compound & symmetry & case & functional & remark & calculated widest gap near the Fermi level [eV] & calculated gap between filled and empty levels [eV] & net spin moment of the cell [μB] & largest spin moment on one atom [μB] \\
\hline
monoclinic gallium orthoniobate (GaNbO$_{4}$) & C2/m & Pb dopant on a Ga site (Pb$_{\mathrm{Ga}}$), 1 in 6 & HSE06 hybrid DFT & - & 2.339 & 1.140 & 1 & 0.210 \\
orthorhombic Al$_{6}$InN$_{7}$ & Imm2 & Mg dopant on an Al site (Mg$_{\mathrm{Al}}$) (site 2 of 3), 8.33% Mg & HSE06 hybrid DFT & doubtful: the moment doesn't fit the electron count, so bands are partly filled on this k-mesh & 2.647 & 0.000 & 0.500 & 0.186 \\